When an ordered alloy with B on 1 of 8 Si sites in Si (Fd-3m) (neutral Si7B cell of symmetry P-43m, in tension along [111], other stresses relaxed) is calculated with GGA-PBEsol, the σ_true (tension, ε = 1%) is 1.30 GPa, the σ_true (tension, ε = 2.5%) is 3.29 GPa, the σ_true (tension, ε = 5%) is 6.45 GPa, the σ_true (tension, ε = 7.5%) is 10.5 GPa, the σ_true (tension, ε = 10%) is 14.4 GPa and the σ_true (tension, ε = 12.5%) is 17.9 GPa.

We ran r²SCAN on Ga2O3 (C2/m) (β-gallia-type structure, axes b < c < a, β = 104°, in uniaxial strain normal to (001), lateral lattice held) (remark: past the first instability in r2SCAN) and found that its σ_true (tension, ε = 10.5%) is 29.2 GPa, its σ_true (tension, ε = 11.2%) is 29.7 GPa, its σ_true (tension, ε = 11.6%) is 29.5 GPa and its σ_true (tension, ε = 12%) is 19.7 GPa.